compound	symmetry	method	remark	lowest optical phonon at the zone centre (negative if imaginary) [cm⁻¹]
CuCNS	P6₃mc, #186	DFT (PBEsol)	doubtful: two programs disagree under PBEsol	17.39